Relaxed structures from a DFT study of B at the coincidence interface of Ir(111) with TiN(001)

They can include metastable forms and reference structures, such as a clean host or a free molecule. Learned potentials proposed many of the starting structures, and made any amorphous part.

A periodic cell (BIr96N44Ti44), relaxed in r2SCAN with the first 38 atoms held:
185
Lattice="-2.7187 9.4178 0 -10.8748 0 0 0.2571 1.3973 22.3014" pbc="T T T"
N -5.937 3.401 18.472
N -7.629 5.966 18.516
N -6.96 10.257 18.512
N -11.836 6.86 18.606
N -2.69 9.404 18.612
N -8.371 1.734 18.723
N -9.361 8.602 18.7
Ti -6.284 1.342 18.767
Ti -10.405 1.964 18.813
N -1.811 2.458 18.809
Ti -3.92 2.897 18.772
Ti -7.946 3.894 18.773
N -10.057 4.355 18.791
Ti -1.383 4.905 18.84
N -3.48 5.051 18.765
Ti -5.589 5.459 18.767
Ti -9.641 6.406 18.839
Ti -3.129 7.415 18.84
N -5.197 7.61 18.753
Ti -7.311 8.134 18.844
Ti -11.398 8.884 18.81
Ti -4.929 9.83 18.854
Ir -3.888 4.589 20.838
Ir -7.953 2.192 20.867
Ir -2.466 2.212 20.887
Ir -9.377 4.56 20.905
Ir -5.247 6.966 20.889
Ir -9.305 9.245 20.907
Ir -5.199 2.216 21.119
Ir -6.604 4.586 21.119
Ir -7.972 6.931 21.127
Ir -6.56 9.273 21.144
Ir -10.712 6.916 21.18
Ir -2.5 6.92 21.243
Ir -12.048 9.262 21.243
Ir -3.856 9.263 21.194
Ir -10.679 2.202 21.27
Ir -1.155 4.558 21.277
Ir -9.578 9.403 0.937
Ir -8.225 2.342 0.951
Ir -5.468 2.381 0.968
Ir -2.776 2.35 1.035
Ir -9.579 4.698 1.024
Ir -6.828 4.721 0.984
Ir -4.139 4.721 1.014
Ir -8.21 7.06 1.012
Ir -5.482 7.087 1.036
Ir -6.83 9.46 0.993
Ir -10.898 2.367 1.103
Ir -1.392 4.701 1.131
Ir -10.915 7.082 1.074
Ir -2.753 7.053 1.127
Ir -12.268 9.442 1.091
Ir -4.125 9.417 1.085
Ir -6.821 1.569 3.197
Ir -4.12 1.573 3.215
Ir -1.387 1.566 3.246
Ir -8.171 3.92 3.208
Ir -5.481 3.92 3.206
Ir -2.767 3.915 3.249
Ir -9.528 6.279 3.246
Ir -6.832 6.276 3.21
Ir -8.188 8.637 3.194
Ir -5.485 8.631 3.242
Ir -9.513 1.578 3.273
Ir -10.87 3.917 3.283
Ir -12.24 6.275 3.28
Ir -4.13 6.268 3.251
Ir -10.882 8.643 3.25
Ir -2.732 8.632 3.266
Ir -10.871 0.79 5.444
Ir -5.458 0.792 5.433
Ir -2.736 0.78 5.421
Ir -4.108 3.133 5.443
Ir -1.368 3.136 5.435
Ir -5.476 5.484 5.448
Ir -2.729 5.484 5.434
Ir -6.83 7.843 5.444
Ir -4.091 7.836 5.421
Ir -8.141 0.787 5.488
Ir -9.501 3.138 5.494
Ir -6.817 3.132 5.475
Ir -10.863 5.472 5.471
Ir -8.172 5.476 5.487
Ir -12.228 7.846 5.461
Ir -9.511 7.837 5.466
Ir -10.855 2.335 7.646
Ir -2.705 2.343 7.61
Ir -4.076 4.707 7.609
Ir -1.344 4.688 7.629
Ir -10.882 7.016 7.641
Ir -5.44 7.074 7.607
Ir -2.716 7.057 7.636
Ir -12.216 9.406 7.634
Ir -6.785 9.43 7.61
Ir -4.055 9.398 7.605
Ir -5.44 2.346 7.688
Ir -6.797 4.685 7.695
Ir -8.155 7.033 7.7
Ir -9.465 9.417 7.673
Ir -8.12 2.341 7.789
Ir -9.482 4.707 7.796
Ir -4.014 1.531 9.836
Ir -1.33 1.551 9.81
Ir -5.371 3.917 9.85
Ir -2.689 3.9 9.822
Ir -12.257 6.222 9.842
Ir -4.078 6.254 9.815
Ir -10.717 8.511 9.769
Ir -5.409 8.602 9.813
Ir -9.489 1.531 9.898
Ir -10.905 3.86 9.878
Ir -6.75 6.27 9.86
Ir -8.087 8.621 9.892
Ir -2.705 8.598 9.891
Ir -6.704 1.528 10.223
Ir -8.127 3.877 10.205
Ir -9.492 6.218 10.226
B -11.955 9.226 11.149
Ti -1.803 2.696 12.095
Ti -3.501 5.095 12.094
Ti -5.189 7.533 12.131
Ti -9.412 8.528 12.168
N -6.394 1.294 12.335
Ti -5.907 3.397 12.285
Ti -10.244 4.296 12.306
Ti -7.67 5.995 12.285
Ti -12.018 6.803 12.297
Ti -6.867 10.13 12.294
Ti -8.503 1.849 12.355
N -8.079 3.869 12.374
N -9.812 6.431 12.357
Ti -2.953 9.643 12.444
N -7.295 8.077 12.504
N -11.631 9.065 12.534
N -10.635 2.229 12.614
N -3.853 3.01 12.568
N -1.43 4.732 12.601
N -5.559 5.522 12.56
N -3.148 7.19 12.59
N -4.883 9.867 12.55
Ti -6.337 1.258 14.43
N -5.958 3.415 14.441
N -7.691 5.979 14.444
N -9.434 8.563 14.436
N -6.961 10.262 14.443
N -8.451 1.744 14.491
Ti -3.801 2.968 14.484
Ti -8.093 3.889 14.496
N -10.173 4.315 14.536
Ti -5.552 5.532 14.496
Ti -9.804 6.443 14.476
N -11.9 6.852 14.487
Ti -3.146 7.292 14.514
N -5.216 7.685 14.544
Ti -7.312 8.108 14.471
Ti -11.538 8.994 14.514
N -2.786 9.444 14.515
Ti -10.586 2.177 14.584
N -1.779 2.573 14.624
Ti -1.392 4.755 14.569
N -3.487 5.12 14.606
Ti -4.88 9.839 14.554
Ti -5.947 3.394 16.544
N -6.33 1.277 16.57
Ti -8.405 1.703 16.59
N -3.839 2.984 16.644
N -8.052 3.845 16.594
N -5.559 5.552 16.637
Ti -7.685 6.038 16.576
N -9.763 6.437 16.615
Ti -11.85 6.887 16.62
N -7.304 8.118 16.635
Ti -9.394 8.583 16.586
N -11.49 8.998 16.639
Ti -2.762 9.413 16.622
Ti -6.943 10.206 16.577
N -10.529 2.159 16.719
Ti -10.15 4.273 16.686
N -1.368 4.693 16.732
Ti -3.464 5.135 16.698
N -3.113 7.261 16.687
Ti -5.212 7.664 16.667
N -4.846 9.816 16.686
Ti -1.748 2.576 16.756

A periodic cell (BIr96N44Ti44), relaxed in r2SCAN with the first 38 atoms held:
185
Lattice="-2.7187 9.4178 0 -10.8748 0 0 0.2571 1.3973 22.3014" pbc="T T T"
N -5.937 3.401 18.472
N -7.629 5.966 18.516
N -6.96 10.257 18.512
N -11.836 6.86 18.606
N -2.69 9.404 18.612
N -8.371 1.734 18.723
N -9.361 8.602 18.7
Ti -6.284 1.342 18.767
Ti -10.405 1.964 18.813
N -1.811 2.458 18.809
Ti -3.92 2.897 18.772
Ti -7.946 3.894 18.773
N -10.057 4.355 18.791
Ti -1.383 4.905 18.84
N -3.48 5.051 18.765
Ti -5.589 5.459 18.767
Ti -9.641 6.406 18.839
Ti -3.129 7.415 18.84
N -5.197 7.61 18.753
Ti -7.311 8.134 18.844
Ti -11.398 8.884 18.81
Ti -4.929 9.83 18.854
Ir -3.888 4.589 20.838
Ir -7.953 2.192 20.867
Ir -2.466 2.212 20.887
Ir -9.377 4.56 20.905
Ir -5.247 6.966 20.889
Ir -9.305 9.245 20.907
Ir -5.199 2.216 21.119
Ir -6.604 4.586 21.119
Ir -7.972 6.931 21.127
Ir -6.56 9.273 21.144
Ir -10.712 6.916 21.18
Ir -2.5 6.92 21.243
Ir -12.048 9.262 21.243
Ir -3.856 9.263 21.194
Ir -10.679 2.202 21.27
Ir -1.155 4.558 21.277
Ir -8.266 2.353 0.945
Ir -9.618 9.413 0.926
Ir -5.508 2.383 0.975
Ir -2.814 2.36 1.032
Ir -9.616 4.711 1.028
Ir -6.866 4.727 0.987
Ir -4.178 4.731 1.005
Ir -8.25 7.072 1.007
Ir -5.514 7.097 1.033
Ir -6.868 9.465 1.001
Ir -10.939 2.375 1.12
Ir -1.428 4.71 1.135
Ir -10.955 7.095 1.084
Ir -2.79 7.065 1.122
Ir -12.306 9.446 1.094
Ir -4.157 9.43 1.088
Ir -6.88 1.583 3.198
Ir -4.184 1.585 3.227
Ir -8.23 3.933 3.204
Ir -5.533 3.933 3.203
Ir -9.589 6.305 3.249
Ir -6.887 6.294 3.2
Ir -4.183 6.283 3.247
Ir -5.541 8.648 3.241
Ir -8.246 8.658 3.19
Ir -9.57 1.589 3.278
Ir -1.445 1.581 3.257
Ir -10.931 3.942 3.296
Ir -2.822 3.928 3.252
Ir -12.297 6.294 3.283
Ir -2.787 8.647 3.269
Ir -10.937 8.659 3.267
Ir -2.806 0.803 5.42
Ir -4.179 3.153 5.438
Ir -1.44 3.158 5.447
Ir -8.242 5.503 5.44
Ir -5.542 5.513 5.43
Ir -2.795 5.51 5.428
Ir -6.901 7.869 5.432
Ir -4.154 7.862 5.421
Ir -10.94 0.804 5.46
Ir -8.224 0.804 5.506
Ir -5.548 0.808 5.455
Ir -9.572 3.144 5.486
Ir -6.896 3.147 5.47
Ir -10.949 5.534 5.49
Ir -12.3 7.877 5.485
Ir -9.602 7.866 5.497
Ir -10.956 2.367 7.645
Ir -2.799 2.366 7.613
Ir -6.842 4.692 7.643
Ir -4.165 4.738 7.603
Ir -1.453 4.736 7.641
Ir -5.513 7.102 7.594
Ir -2.797 7.076 7.632
Ir -4.164 9.424 7.605
Ir -6.882 9.459 7.61
Ir -5.525 2.383 7.673
Ir -9.669 4.683 7.658
Ir -8.24 7.134 7.656
Ir -12.313 9.443 7.701
Ir -8.203 2.358 7.847
Ir -10.954 7.11 7.829
Ir -9.591 9.435 7.755
B -8.342 5.456 8.993
Ir -4.141 1.556 9.83
Ir -1.434 1.576 9.832
Ir -2.788 3.938 9.831
Ir -4.173 6.283 9.817
Ir -5.559 8.636 9.804
Ir -9.657 1.546 9.91
Ir -11.029 3.896 9.867
Ir -5.452 3.927 9.859
Ir -1.531 6.268 9.874
Ir -2.875 8.648 9.854
Ir -8.229 8.664 9.907
Ir -6.777 6.327 9.984
Ir -6.833 1.549 10.212
Ir -11.06 8.636 10.203
Ir -8.258 3.827 10.356
Ir -9.725 6.312 10.354
Ti -1.749 2.668 12.124
Ti -3.445 5.123 12.111
Ti -5.118 7.585 12.147
N -6.326 1.277 12.34
Ti -8.477 1.673 12.328
Ti -5.846 3.334 12.278
Ti -10.207 4.238 12.318
Ti -7.591 6.007 12.347
Ti -11.947 6.879 12.348
Ti -9.355 8.549 12.268
Ti -2.801 9.542 12.274
Ti -6.812 10.093 12.261
N -8.046 3.841 12.427
N -9.739 6.403 12.434
N -11.478 8.955 12.354
N -7.232 8.065 12.547
N -4.805 9.816 12.547
N -10.569 2.194 12.579
N -3.815 3.002 12.564
N -1.378 4.699 12.611
N -5.494 5.528 12.586
N -3.083 7.224 12.582
N -5.92 3.396 14.445
N -6.904 10.248 14.441
Ti -6.305 1.266 14.451
N -8.411 1.697 14.466
Ti -3.761 2.939 14.479
Ti -8.058 3.847 14.462
N -10.138 4.282 14.543
Ti -5.512 5.5 14.496
N -7.642 5.962 14.466
Ti -9.762 6.409 14.478
N -11.864 6.839 14.487
Ti -3.097 7.31 14.521
Ti -7.255 8.113 14.494
N -9.385 8.552 14.453
Ti -11.493 8.962 14.499
N -2.714 9.409 14.478
Ti -4.807 9.835 14.508
Ti -10.535 2.117 14.554
N -1.737 2.547 14.598
Ti -1.365 4.737 14.552
N -3.444 5.109 14.606
N -5.167 7.68 14.557
Ti -5.922 3.376 16.548
N -6.306 1.27 16.578
Ti -8.391 1.688 16.583
N -3.82 2.975 16.641
N -8.038 3.832 16.586
N -5.535 5.547 16.642
Ti -7.667 6.028 16.583
N -9.743 6.425 16.616
Ti -11.823 6.881 16.614
N -7.28 8.112 16.643
Ti -9.369 8.587 16.582
N -11.468 8.988 16.622
Ti -2.732 9.41 16.627
Ti -6.915 10.202 16.583
N -10.509 2.145 16.708
Ti -10.138 4.245 16.697
N -1.346 4.679 16.728
Ti -3.446 5.128 16.697
N -3.093 7.255 16.688
Ti -5.184 7.665 16.668
N -4.821 9.809 16.677
Ti -1.724 2.559 16.753

A periodic cell (BIr95N44Ti44), relaxed in r2SCAN with the first 38 atoms held:
184
Lattice="-2.7187 9.4178 0 -10.8748 0 0 0.2571 1.3973 22.3014" pbc="T T T"
N -5.937 3.401 18.472
N -7.629 5.966 18.516
N -6.96 10.257 18.512
N -11.836 6.86 18.606
N -2.69 9.404 18.612
N -8.371 1.734 18.723
N -9.361 8.602 18.7
Ti -6.284 1.342 18.767
Ti -10.405 1.964 18.813
N -1.811 2.458 18.809
Ti -3.92 2.897 18.772
Ti -7.946 3.894 18.773
N -10.057 4.355 18.791
Ti -1.383 4.905 18.84
N -3.48 5.051 18.765
Ti -5.589 5.459 18.767
Ti -9.641 6.406 18.839
Ti -3.129 7.415 18.84
N -5.197 7.61 18.753
Ti -7.311 8.134 18.844
Ti -11.398 8.884 18.81
Ti -4.929 9.83 18.854
Ir -3.888 4.589 20.838
Ir -7.953 2.192 20.867
Ir -2.466 2.212 20.887
Ir -9.377 4.56 20.905
Ir -5.247 6.966 20.889
Ir -9.305 9.245 20.907
Ir -5.199 2.216 21.119
Ir -6.604 4.586 21.119
Ir -7.972 6.931 21.127
Ir -6.56 9.273 21.144
Ir -10.712 6.916 21.18
Ir -2.5 6.92 21.243
Ir -12.048 9.262 21.243
Ir -3.856 9.263 21.194
Ir -10.679 2.202 21.27
Ir -1.155 4.558 21.277
Ir -8.267 2.361 0.948
Ir -9.62 9.422 0.931
Ir -5.507 2.39 0.98
Ir -2.808 2.371 1.046
Ir -9.618 4.72 1.038
Ir -6.866 4.734 0.99
Ir -4.176 4.738 1.018
Ir -8.25 7.08 1.012
Ir -5.515 7.105 1.042
Ir -6.868 9.473 1.002
Ir -10.938 2.384 1.125
Ir -10.955 7.1 1.086
Ir -2.786 7.072 1.135
Ir -4.161 9.437 1.091
Ir -12.307 9.458 1.108
Ir -1.428 4.719 1.151
Ir -6.884 1.594 3.202
Ir -4.188 1.594 3.235
Ir -8.23 3.948 3.21
Ir -5.533 3.947 3.208
Ir -6.889 6.308 3.211
Ir -8.249 8.666 3.201
Ir -9.575 1.604 3.296
Ir -1.446 1.593 3.264
Ir -2.814 3.939 3.271
Ir -10.924 3.962 3.317
Ir -12.291 6.314 3.311
Ir -9.585 6.317 3.264
Ir -4.187 6.295 3.258
Ir -10.94 8.671 3.271
Ir -5.543 8.661 3.252
Ir -2.789 8.657 3.278
Ir -2.812 0.811 5.431
Ir -6.884 3.166 5.449
Ir -4.181 3.167 5.445
Ir -5.551 5.52 5.45
Ir -2.803 5.518 5.441
Ir -4.16 7.873 5.432
Ir -10.942 0.825 5.477
Ir -8.234 0.824 5.529
Ir -5.56 0.829 5.477
Ir -9.577 3.165 5.52
Ir -1.431 3.17 5.46
Ir -10.937 5.529 5.529
Ir -8.252 5.511 5.489
Ir -12.301 7.899 5.509
Ir -9.601 7.883 5.503
Ir -6.916 7.882 5.457
Ir -2.8 2.379 7.605
Ir -4.174 4.743 7.615
Ir -1.454 4.746 7.648
Ir -5.539 7.108 7.603
Ir -2.804 7.089 7.632
Ir -4.159 9.44 7.623
Ir -6.91 9.473 7.623
Ir -10.969 2.387 7.691
Ir -5.546 2.393 7.713
Ir -6.891 4.725 7.67
Ir -8.267 7.075 7.725
Ir -8.254 2.401 7.809
Ir -9.594 4.745 7.82
Ir -10.959 7.094 7.759
Ir -9.608 9.428 7.757
Ir -12.318 9.462 7.777
B -8.646 1.627 9.663
Ir -4.067 1.585 9.829
Ir -1.453 1.582 9.816
Ir -5.482 3.977 9.844
Ir -2.792 3.953 9.827
Ir -4.187 6.314 9.827
Ir -5.584 8.636 9.818
Ir -2.941 8.635 9.848
Ir -11.052 3.939 9.857
Ir -12.391 6.311 9.872
Ir -6.865 6.302 9.862
Ir -8.248 8.629 9.915
Ir -9.605 6.25 10.232
Ir -8.369 3.695 10.303
Ir -11.225 9.041 10.256
Ir -6.614 1.608 10.357
Ti -1.715 2.651 12.125
Ti -3.424 5.125 12.104
Ti -5.128 7.557 12.127
Ti -8.497 1.712 12.317
Ti -5.81 3.378 12.311
Ti -10.182 4.249 12.277
Ti -7.619 5.993 12.278
Ti -11.919 6.836 12.303
Ti -9.373 8.497 12.281
Ti -2.795 9.482 12.275
Ti -6.787 10.066 12.263
N -6.296 1.272 12.374
N -8.056 3.847 12.385
N -9.752 6.402 12.359
N -11.474 8.953 12.356
N -10.51 2.117 12.506
N -7.222 8.041 12.52
N -4.796 9.8 12.542
N -3.807 3.011 12.553
N -1.374 4.699 12.593
N -5.502 5.517 12.562
N -3.082 7.218 12.577
Ti -6.292 1.261 14.414
N -8.4 1.701 14.44
N -5.92 3.401 14.441
N -7.65 5.955 14.446
N -9.379 8.541 14.44
N -6.896 10.238 14.434
Ti -10.546 2.127 14.54
Ti -3.742 2.933 14.476
Ti -8.059 3.85 14.45
N -10.134 4.272 14.513
Ti -1.354 4.734 14.538
Ti -5.515 5.515 14.485
Ti -9.756 6.392 14.478
N -11.856 6.831 14.476
Ti -3.088 7.293 14.508
Ti -7.267 8.101 14.479
Ti -11.491 8.968 14.478
N -2.711 9.398 14.472
Ti -4.798 9.813 14.504
N -1.721 2.54 14.568
N -3.439 5.108 14.596
N -5.163 7.668 14.552
Ti -5.914 3.378 16.542
N -6.303 1.269 16.56
Ti -8.395 1.691 16.573
N -3.816 2.973 16.632
N -8.036 3.831 16.575
N -5.535 5.545 16.634
Ti -7.661 6.024 16.576
N -9.742 6.422 16.61
Ti -11.823 6.877 16.61
N -7.276 8.107 16.636
Ti -9.372 8.574 16.568
N -11.466 8.986 16.609
Ti -2.72 9.411 16.619
Ti -6.908 10.196 16.579
N -10.501 2.139 16.693
Ti -1.719 2.554 16.745
Ti -10.135 4.249 16.681
N -1.344 4.677 16.721
Ti -3.441 5.124 16.69
N -3.089 7.252 16.685
Ti -5.183 7.661 16.663
N -4.819 9.808 16.671

A periodic cell (BIr96N44Ti44), relaxed in r2SCAN with the first 38 atoms held:
185
Lattice="-2.7187 9.4178 0 -10.8748 0 0 0.2571 1.3973 22.3014" pbc="T T T"
N -5.937 3.401 18.472
N -7.629 5.966 18.516
N -6.96 10.257 18.512
N -11.836 6.86 18.606
N -2.69 9.404 18.612
N -8.371 1.734 18.723
N -9.361 8.602 18.7
Ti -6.284 1.342 18.767
Ti -10.405 1.964 18.813
N -1.811 2.458 18.809
Ti -3.92 2.897 18.772
Ti -7.946 3.894 18.773
N -10.057 4.355 18.791
Ti -1.383 4.905 18.84
N -3.48 5.051 18.765
Ti -5.589 5.459 18.767
Ti -9.641 6.406 18.839
Ti -3.129 7.415 18.84
N -5.197 7.61 18.753
Ti -7.311 8.134 18.844
Ti -11.398 8.884 18.81
Ti -4.929 9.83 18.854
Ir -3.888 4.589 20.838
Ir -7.953 2.192 20.867
Ir -2.466 2.212 20.887
Ir -9.377 4.56 20.905
Ir -5.247 6.966 20.889
Ir -9.305 9.245 20.907
Ir -5.199 2.216 21.119
Ir -6.604 4.586 21.119
Ir -7.972 6.931 21.127
Ir -6.56 9.273 21.144
Ir -10.712 6.916 21.18
Ir -2.5 6.92 21.243
Ir -12.048 9.262 21.243
Ir -3.856 9.263 21.194
Ir -10.679 2.202 21.27
Ir -1.155 4.558 21.277
Ir -8.264 2.364 0.947
Ir -9.614 9.425 0.935
Ir -5.506 2.393 0.978
Ir -2.813 2.372 1.034
Ir -9.614 4.723 1.036
Ir -6.863 4.737 0.99
Ir -4.176 4.742 1.008
Ir -8.247 7.081 1.011
Ir -5.513 7.107 1.041
Ir -6.867 9.475 1.002
Ir -10.935 2.387 1.12
Ir -1.424 4.72 1.138
Ir -10.951 7.102 1.085
Ir -2.785 7.071 1.131
Ir -4.158 9.439 1.09
Ir -12.302 9.458 1.103
Ir -6.879 1.6 3.201
Ir -4.182 1.602 3.227
Ir -8.225 3.952 3.217
Ir -5.532 3.952 3.209
Ir -6.885 6.309 3.212
Ir -8.244 8.668 3.2
Ir -5.538 8.662 3.247
Ir -9.567 1.611 3.284
Ir -1.439 1.596 3.258
Ir -2.817 3.946 3.255
Ir -10.923 3.961 3.306
Ir -12.289 6.307 3.293
Ir -9.581 6.316 3.261
Ir -4.18 6.299 3.257
Ir -10.936 8.672 3.27
Ir -2.784 8.661 3.275
Ir -2.813 0.826 5.416
Ir -4.179 3.174 5.437
Ir -1.433 3.181 5.449
Ir -5.545 5.527 5.449
Ir -2.79 5.527 5.44
Ir -6.911 7.888 5.449
Ir -4.161 7.881 5.428
Ir -10.937 0.833 5.462
Ir -8.212 0.832 5.498
Ir -5.544 0.83 5.462
Ir -9.57 3.185 5.512
Ir -6.889 3.176 5.477
Ir -10.93 5.541 5.522
Ir -8.242 5.526 5.494
Ir -12.291 7.897 5.492
Ir -9.593 7.887 5.502
Ir -10.948 2.411 7.644
Ir -2.794 2.392 7.606
Ir -4.152 4.754 7.613
Ir -5.528 7.125 7.614
Ir -2.803 7.106 7.611
Ir -6.89 9.484 7.615
Ir -4.173 9.451 7.596
Ir -5.525 2.409 7.675
Ir -6.88 4.742 7.696
Ir -1.443 4.763 7.657
Ir -8.245 7.094 7.709
Ir -12.294 9.474 7.671
Ir -8.203 2.4 7.8
Ir -9.564 4.76 7.804
Ir -10.948 7.125 7.787
Ir -9.596 9.457 7.766
Ir -4.13 1.597 9.829
Ir -1.428 1.615 9.818
Ir -2.784 3.938 9.826
Ir -4.232 6.299 9.828
Ir -5.566 8.672 9.821
Ir -2.84 8.749 9.801
Ir -9.624 1.586 9.893
Ir -11.007 3.934 9.873
Ir -5.469 3.962 9.855
Ir -12.356 6.295 9.886
Ir -6.861 6.332 9.872
Ir -8.223 8.669 9.896
Ir -6.812 1.578 10.181
Ir -8.231 3.93 10.234
Ir -9.624 6.301 10.2
Ir -10.999 8.683 10.186
B -2.931 7.215 11.155
Ti -1.748 2.653 12.136
Ti -3.478 4.989 12.146
Ti -5.281 7.544 12.166
Ti -6.827 10.122 12.243
N -6.332 1.272 12.322
Ti -8.454 1.694 12.268
Ti -5.901 3.341 12.281
Ti -10.181 4.201 12.294
Ti -7.658 5.942 12.295
Ti -9.337 8.541 12.273
N -11.45 8.925 12.336
Ti -2.825 9.616 12.287
N -8.051 3.822 12.372
N -9.738 6.374 12.369
Ti -11.748 6.766 12.406
N -7.247 8.047 12.53
N -4.81 9.838 12.539
N -10.567 2.175 12.567
N -3.819 2.981 12.562
N -1.374 4.674 12.613
N -5.537 5.497 12.567
N -3.078 7.227 12.564
N -5.932 3.383 14.437
N -9.38 8.536 14.445
N -6.913 10.24 14.438
Ti -6.311 1.259 14.452
N -8.408 1.688 14.453
Ti -3.779 2.924 14.492
Ti -8.06 3.827 14.477
N -10.131 4.265 14.536
Ti -5.53 5.498 14.49
N -7.654 5.945 14.454
Ti -9.743 6.388 14.516
N -11.848 6.819 14.488
Ti -3.083 7.28 14.527
N -5.175 7.665 14.532
Ti -7.268 8.101 14.484
Ti -11.495 8.959 14.457
N -2.712 9.403 14.46
Ti -4.81 9.82 14.504
Ti -10.521 2.109 14.565
N -1.738 2.537 14.6
Ti -1.358 4.702 14.559
N -3.448 5.096 14.582
Ti -5.93 3.374 16.542
N -6.309 1.264 16.577
Ti -8.393 1.679 16.584
N -3.82 2.97 16.639
N -8.037 3.825 16.587
N -5.536 5.541 16.634
Ti -7.667 6.02 16.576
N -9.741 6.416 16.628
Ti -11.817 6.869 16.597
N -7.281 8.107 16.638
Ti -9.371 8.581 16.572
N -11.468 8.981 16.607
Ti -2.731 9.4 16.616
Ti -6.913 10.192 16.58
N -10.509 2.135 16.707
Ti -1.723 2.55 16.745
Ti -10.132 4.241 16.689
N -1.347 4.672 16.727
Ti -3.449 5.115 16.688
N -3.094 7.25 16.665
Ti -5.189 7.658 16.652
N -4.821 9.801 16.672

A slab (BIr96N44Ti44), relaxed in r2SCAN with the first 38 atoms held:
185
Lattice="-2.7187 9.4178 0 -10.8748 0 0 0 0 32.82" pbc="T T F"
N -5.937 3.401 12.62
N -4.242 0.839 12.66
N -7.629 5.966 12.664
N -11.836 6.86 12.755
N -9.361 8.602 12.848
N -13.565 9.404 12.761
Ti -6.284 1.342 12.916
N -8.371 1.734 12.872
Ti -3.92 2.897 12.92
Ti -7.946 3.894 12.921
N -10.057 4.355 12.94
N -3.48 5.051 12.913
Ti -5.589 5.459 12.915
N -5.197 7.61 12.901
Ti -2.211 0.412 13.002
Ti -10.405 1.964 12.961
N -1.811 2.458 12.957
Ti -12.258 4.905 12.988
Ti -9.641 6.406 12.987
Ti -3.129 7.415 12.988
Ti -7.311 8.134 12.992
Ti -11.398 8.884 12.959
Ir -7.953 2.192 15.015
Ir -2.466 2.212 15.036
Ir -3.888 4.589 14.987
Ir -5.247 6.966 15.037
Ir -9.377 4.56 15.053
Ir -9.305 9.245 15.056
Ir -5.199 2.216 15.267
Ir -6.604 4.586 15.267
Ir -10.712 6.916 15.329
Ir -7.972 6.931 15.275
Ir -6.56 9.273 15.293
Ir -3.856 9.263 15.343
Ir -10.679 2.202 15.418
Ir -12.03 4.558 15.425
Ir -2.5 6.92 15.391
Ir -12.048 9.262 15.391
N -2.087 0.415 6.53
N -6.296 1.271 6.502
N -10.503 2.131 6.549
N -3.811 2.981 6.518
N -8.035 3.839 6.512
N -5.548 5.547 6.509
N -9.761 6.403 6.523
N -3.079 7.259 6.537
N -7.28 8.116 6.506
N -11.49 8.978 6.527
Ti -5.921 3.411 6.643
N -12.224 4.69 6.553
Ti -4.182 0.846 6.652
Ti -8.407 1.703 6.686
Ti -1.714 2.557 6.711
Ti -10.137 4.263 6.707
Ti -3.439 5.114 6.699
Ti -7.662 5.97 6.651
Ti -11.859 6.831 6.688
Ti -5.176 7.681 6.683
Ti -9.388 8.55 6.672
Ti -13.588 9.407 6.689
N -4.193 0.84 8.61
Ti -6.3 1.263 8.638
N -5.923 3.409 8.592
Ti -8.03 3.842 8.649
Ti -5.545 5.555 8.647
N -7.653 5.977 8.611
N -11.856 6.835 8.649
Ti -7.28 8.116 8.639
N -9.382 8.544 8.644
Ti -2.094 0.406 8.669
N -8.4 1.697 8.658
Ti -10.502 2.128 8.705
N -1.719 2.551 8.704
Ti -3.815 2.979 8.655
N -10.13 4.268 8.693
Ti -12.226 4.691 8.708
N -3.447 5.122 8.682
Ti -9.752 6.413 8.662
Ti -3.083 7.263 8.682
N -5.182 7.692 8.663
Ti -11.484 8.974 8.673
N -13.585 9.402 8.651
Ti -4.189 0.825 10.709
Ti -8.388 1.711 10.732
Ti -5.922 3.411 10.676
Ti -7.658 5.993 10.711
Ti -11.842 6.85 10.745
Ti -9.366 8.563 10.72
Ti -2.725 9.398 10.749
N -2.1 0.4 10.815
N -6.306 1.268 10.756
N -10.501 2.133 10.847
Ti -1.73 2.544 10.841
N -3.815 2.977 10.778
N -8.036 3.838 10.771
Ti -10.124 4.277 10.811
Ti -3.449 5.106 10.776
N -5.542 5.548 10.769
N -9.746 6.417 10.8
N -3.092 7.261 10.819
Ti -5.193 7.666 10.751
N -7.281 8.116 10.782
N -11.47 8.981 10.799
N -12.222 4.689 10.858
Ir -6.638 1.391 17.391
Ir -8.008 3.749 17.402
Ir -5.249 3.78 17.44
Ir -6.607 6.122 17.449
Ir -3.894 1.445 17.462
Ir -1.189 1.413 17.541
Ir -2.559 3.761 17.489
Ir -9.361 6.105 17.481
Ir -3.92 6.13 17.464
Ir -10.699 8.486 17.532
Ir -7.987 8.467 17.472
Ir -5.255 8.495 17.496
Ir -9.332 1.424 17.553
Ir -10.686 3.769 17.573
Ir -12.049 6.109 17.587
Ir -2.537 8.461 17.578
Ir -10.692 0.629 19.728
Ir -7.966 0.632 19.713
Ir -5.26 0.632 19.663
Ir -2.551 0.63 19.708
Ir -9.318 2.987 19.735
Ir -6.62 2.982 19.653
Ir -3.912 2.989 19.697
Ir -1.189 2.985 19.718
Ir -10.678 5.339 19.747
Ir -7.97 5.333 19.664
Ir -5.267 5.336 19.678
Ir -2.559 5.338 19.716
Ir -12.044 7.693 19.742
Ir -9.326 7.692 19.7
Ir -6.618 7.694 19.675
Ir -3.917 7.688 19.715
Ir -10.694 2.208 21.938
Ir -7.961 2.208 21.926
Ir -5.26 2.204 21.931
Ir -2.546 2.205 21.924
Ir -12.054 4.552 21.939
Ir -9.327 4.555 21.941
Ir -6.611 4.552 21.926
Ir -3.907 4.551 21.921
Ir -10.686 6.911 21.945
Ir -7.972 6.905 21.932
Ir -5.265 6.909 21.917
Ir -2.537 6.902 21.938
Ir -12.045 9.272 21.94
Ir -9.322 9.264 21.921
Ir -6.625 9.268 21.916
Ir -3.902 9.265 21.932
Ir -9.33 1.403 24.143
Ir -6.618 1.411 24.134
Ir -3.898 1.41 24.129
Ir -1.178 1.402 24.137
Ir -10.691 3.767 24.142
Ir -7.971 3.771 24.142
Ir -5.26 3.772 24.14
Ir -2.541 3.772 24.14
Ir -12.065 6.133 24.148
Ir -9.333 6.126 24.142
Ir -6.611 6.125 24.129
Ir -3.894 6.133 24.139
Ir -10.703 8.485 24.145
Ir -7.975 8.475 24.138
Ir -5.25 8.481 24.132
Ir -2.538 8.48 24.13
Ir -7.932 0.649 26.307
Ir -5.259 0.626 26.309
Ir -2.58 0.654 26.298
Ir -9.317 2.995 26.315
Ir -6.616 2.983 26.312
Ir -3.907 2.983 26.306
Ir -1.188 2.993 26.312
Ir -10.682 5.331 26.314
Ir -7.97 5.335 26.309
Ir -5.268 5.327 26.312
Ir -2.543 5.299 26.301
Ir -9.321 7.688 26.317
Ir -6.626 7.694 26.311
Ir -10.693 0.728 26.368
Ir -11.971 7.646 26.373
Ir -3.982 7.652 26.368
B -2.542 8.482 27.486
